First-principles data

At the HISS level, Sb replacing P in Tl<sub>3</sub>PO<sub>4</sub> [P6<sub>3</sub>] (1 in 4) shows a calculated widest gap in the density of states around E<sub>F</sub> of 3.704 eV and a calculated HOMO-LUMO energy gap ΔE<sub>HL</sub> of 3.704 eV.
According to PBEsol+DMFT, Mn4Co3 [R-3] has a largest persistent d-electron local moment in the paramagnet of 3.287 μB and a largest instantaneous d-shell magnetic moment of 3.508 μB.
At the DFT-LDA level, neutral Sc on the Zn site in ScCuZnAl [F-43m] (32-atom cell) shows a density of states within about 0.4 eV of the Fermi energy of 0.406 states/eV per atom.
According to r²SCAN+rVV10, the (010) surface of lithium azide (LiN3) [C2/m] (9.9 Å film) has an E<sub>vac</sub> − E<sub>VBM</sub> of 6.06 eV.
At the WC level, a (110) slab of Zr<sub>2</sub>Pd<sub>2</sub>AlSb [I-42d] (8.8 Å film) shows a work function Φ of 3.90 eV.
According to DFT (r2SCAN), Mg replacing In (next to 1 As and 3 Sb) in ordered In<sub>0.6</sub>Ga<sub>0.4</sub>As<sub>0.2</sub>Sb<sub>0.8</sub> [P1] (1 in 9) (remark: doubtful) has a substitutional energy of -0.04 eV.
According to MACE-MPA-0 (machine-learned potential), a neutral interstitial H atom in Y<sub>3</sub>In<sub>3</sub>TiS<sub>8</sub> [R-3m] (30-atom cell, from the pure elements) has a ΔE<sub>f</sub> of 0.64 eV.
According to DFT-LDA, a neutral Ga vacancy in ordered In<sub>0.5</sub>Ga<sub>0.5</sub>S [P6<sub>3</sub>mc] (32-atom cell) (remark: doubtful) has a net spin magnetic moment per cell of 0.231 μB and a largest local magnetic moment (spin contribution) of 0.033 μB.